Simulation summary

r²SCAN+D3(BJ)-ATM predicts that a neutral Cu vacancy (6-fold site) in Ag7Cu3 in R-3m (40-atom cell, Cu-rich) has a defect formation energy of 1.11 eV.
DFT-LDA gives a neutral native gallium interstitial (Ga_{i}) in monoclinic In5GaAs3Sb3 in Cm, no. 8 (36-atom cell, from the pure elements) (remark: doubtful: it includes the strain energy of another functional's geometry) a defect formation energy of 0.71 eV.
DFT (r2SCAN) gives a neutral tellurium-on-selenium antisite (Te_{Se}) (site 2 of 3) in monoclinic Ge8SSe3Te4 in Pm, no. 6 (32-atom cell, from the pure elements) (remark: doubtful: it includes the strain energy of another functional's geometry) a defect formation energy of 0.39 eV.
DFT-LDA gives a neutral hydrogen interstitial (H_{i}) in monoclinic SnGe3Te4 in Pm, no. 6 (32-atom cell, from the pure elements) (remark: doubtful: it includes the strain energy of another functional's geometry) a defect formation energy of 0.75 eV.
hybrid DFT (HSE06) gives a neutral titanium-site vacancy (V_{Ti}) in tetragonal MgZr3Ti2 in P4/mmm, no. 123 (24-atom cell, from the pure elements) (remark: doubtful: it includes the strain energy of another functional's geometry) a defect formation energy of 2.16 eV.
DFT (PBEsol) predicts that a neutral platinum-site vacancy (V_{Pt}) (next to 3 Al, 5 Cu and 3 Pt) in triclinic Pt4Cu3Al3 in P1, no. 1 (30-atom cell, from the pure elements) (remark: doubtful: a reported test of magnetic order or of stability may not show what is said of it) has a defect formation energy of 1.86 eV.
DFT (r2SCAN) gives a neutral Au-on-P antisite in Ba6PtAu2P in R3 (40-atom cell, from the pure elements) a defect formation energy of 0.75 eV.
vdW-DF2 gives a neutral gold-on-arsenic antisite (Au_{As}) in hexagonal SrAuAs in P-6m2, no. 187 (24-atom cell, from the pure elements) (remark: doubtful: it includes the strain energy of another functional's geometry) a defect formation energy of 0.86 eV.
AM05 predicts that a neutral Sc vacancy in ScTi3As2 in I4mm (30-atom cell, from the pure elements) (remark: doubtful: it includes the strain energy of another functional's geometry) has a defect formation energy of 3.66 eV.
MS-PBEl predicts that a neutral native tantalum interstitial (Ta_{i}) in trigonal Ba3Sc2TaO9 in P-3m1, no. 164 (30-atom cell, from the pure elements) (remark: doubtful: it includes the strain energy of another functional's geometry) has a defect formation energy of 2.05 eV.
WC predicts that a neutral hafnium-on-titanium antisite (Hf_{Ti}) in trigonal HfZr2TiN4 in P3m1, no. 156 (32-atom cell, from the pure elements) (remark: doubtful: it includes the strain energy of another functional's geometry) has a defect formation energy of -0.50 eV.
DFT-LDA predicts that a neutral gallium-site vacancy (V_{Ga}) in rhombohedral In4Ga3Sb7 in R3, no. 146 (28-atom cell, from the pure elements) (remark: doubtful: it includes the strain energy of another functional's geometry) has a defect formation energy of 2.50 eV.
DFT (r2SCAN) predicts that a neutral aluminum-on-phosphorus antisite (Al_{P}) (next to 4 Al) in trigonal GaAl5P2As4 in P3m1, no. 156 (48-atom cell, from the pure elements) (remark: doubtful) has a defect formation energy of 4.28 eV.
DFT (PBEsol) gives a neutral tellurium-site vacancy (V_{Te}) (site 7 of 7) in rhombohedral Cd8SeTe7 in R3m, no. 160 (48-atom cell, from the pure elements) a defect formation energy of 2.47 eV.
MACE-MPA-0 (machine-learned potential) predicts that a neutral carbon-site vacancy (V_{C}) (site 8 of 8) in trigonal Hf5Zr3C8 in P3m1, no. 156 (48-atom cell, from the pure elements) has a defect formation energy of 0.42 eV.
DFT (r2SCAN) gives a neutral aluminum-on-silver antisite (Al_{Ag}) in trigonal IrAgCu2Al4 in P3m1, no. 156 (32-atom cell, from the pure elements) a defect formation energy of -0.13 eV.
DFT (r2SCAN) predicts that a neutral Hg vacancy (next to 3 Se and 1 Te) in HgZnSeTe in R3m (32-atom cell, from the pure elements) has a defect formation energy of 2.01 eV.
hybrid DFT (HSE06) predicts that a neutral Mo vacancy in Zr2MoCu in Fm-3m (32-atom cell, from the pure elements) (remark: doubtful: it includes the strain energy of another functional's geometry) has a defect formation energy of 0.76 eV.
r²SCAN+SOC gives a neutral tungsten-on-molybdenum antisite (W_{Mo}) (6-fold site) in triclinic W5Mo5Ge6 in P1, no. 1 (32-atom cell, from the pure elements) (remark: doubtful: it includes the strain energy of another functional's geometry) a defect formation energy of 0.49 eV.
hybrid DFT (HSE06) gives a neutral Cr vacancy in CrRu3 in Imm2 (36-atom cell, Cr-rich) (remark: doubtful: it includes the strain energy of another functional's geometry) a defect formation energy of 1.22 eV.
r²SCAN+D3(BJ)-ATM gives a neutral Ca vacancy in Ca2LuSbO6 in R-3 (40-atom cell, from the pure elements) a defect formation energy of 9.89 eV.
PET-MAD-S 1.6 (machine-learned potential) gives a neutral native tellurium interstitial (Te_{i}) in hexagonal Th7Te12 in P-6, no. 174 (38-atom cell, Te-rich) a defect formation energy of 2.35 eV.
r²SCAN+SOC predicts that a neutral zirconium-on-palladium antisite (Zr_{Pd}) in hexagonal ZrPdAg in P63/mmc, no. 194 (36-atom cell, from the pure elements) (remark: doubtful: it includes the strain energy of another functional's geometry) has a defect formation energy of 2.67 eV.
r²SCAN+rVV10 gives a neutral oxygen-site vacancy (V_{O}) (3-fold site) in orthorhombic MgPd3O6 in Cmmm, no. 65 (40-atom cell, from the pure elements) a defect formation energy of 2.15 eV.